* Ta$_2$O$_5$ (amorphous, 4.7 surface OH per nm²), N atom (in C7H12NOZr; bonded to 2 C and Zr) of the adsorbed product of the step O-Zr(C5H5)(NMe2)2* + H2O → O-Zr(C5H5)(NMe2)(OH)* + HNMe2 (earlier: ZrCp(NMe2)3 binds at O-H and loses NMe2 as HNMe2), coverage 0.79 per nm²: r2SCAN+rVV10 (remark: one small patch, and a learned potential made the glass; the surface is metastable, as it has a lower form; the product may have lower forms) shortest bond length N-C 1.44 Å, longest bond length N-C 1.46 Å, bond length N-Zr 2.03 Å, height above the adsorbate-free surface's top heavy atom 1.1 Å
* antiparallel bilayer of CdI2-type ZnBr2 on GaSe in AbbA CbA stacking, sites lettered from the bottom, anions in capitals, strained to a common lattice: LDA (remark: not checked against measurements) valence band maximum relative to the vacuum above -5.863 eV, conduction band minimum relative to the vacuum above -3.850 eV
* C (Fd-3m), B on C's site next to interstitial C, charge 0, C1 but nearly Cs symmetry, local vibrational mode: the highest of 2, mainly a stretch of C-C: r²SCAN harmonic wavenumber 2099 cm-1, harmonic wavenumber (¹³C in place of ¹²C at the defect's C) 2053 cm-1, harmonic wavenumber (¹³C in place of ¹²C at a C 1.25 Å from the defect's C) 2070 cm-1
* Co (P63/mmc), randomly placed interstitial B atoms, 12.0 per 100 lattice sites, begun with parallel moments: PBEsol (remark: from only two cells; many defects may have changed form on relaxing; a cell changed shape, which a film might not allow) rough share of the projected density of states at the Fermi level (on Co) 99 %, rough share of the projected density of states at the Fermi level (on B) 1 %
* 4H-SiC (No. 186), Be incorporated on the Si sublattice adjacent to the H interstitial, in its lowest form at each charge: DD-r2SCAN (remark: not checked against measurements) lowest principal value of the elastic dipole (positive if it expands the crystal) (charge -1, Fermi level at the valence band top) -0.5 eV, middle principal value of the elastic dipole (positive if it expands the crystal) (charge -1, Fermi level at the valence band top) -0.5 eV, highest principal value of the elastic dipole (positive if it expands the crystal) (charge -1, Fermi level at the valence band top) 13.6 eV
* antiparallel bilayer of H-WTe2 on ZrS2 midway between AbC AcA and AbC BaB stacking, sites lettered from the bottom, anions in capitals, strained to a common lattice: r2SCAN+rVV10 (remark: not checked against measurements; rough, as the gap is nearly or fully closed) energy relative to AbC AcA stacking 28.16 meV per unit cell, interlayer spacing between the facing atomic planes 3.392 Å, electrostatic potential step (vacuum above minus below) 449.4 mV
* fluorinated rutile SnO2(110), with 4.7 terminal F and 4.7 bridging F per nm², band of the symmetric Sn-F stretch of F bonded to two Sn (6 modes per cell), 1.3 nm² cell: r2SCAN+rVV10 (remark: such values missed their lab check in r2SCAN+rVV10) harmonic wavenumber (intensity-weighted mean) 458 cm-1
* AlAs, Ge incorporated on the Al sublattice, net spin 0 μB at charge +1 and 1 μB at charge 0: DD-r2SCAN (remark: such values missed their lab check) emission width at 0 K (hole capture at charge 0) 0.19 eV